Calculated properties

* BN in the cubic F-43m structure with 6.25% of the N atoms replaced by S (5.3×10²¹ cm⁻³), neutral dopants in a periodic supercell, undoped r2SCAN lattice parameters, without SOC: HSE06 on r2SCAN geometries (remark: not checked against measurements) mean energy of the S d level in the conduction band relative to the VBM 8.46 eV, S d-band minimum in the conduction band (relative to E_V) 8.26 eV, upper edge of the S d level in the conduction band relative to the VBM 8.74 eV, filling fraction of the S d band within the conduction band 0.0 %, S character of the S d level in the conduction band 33 %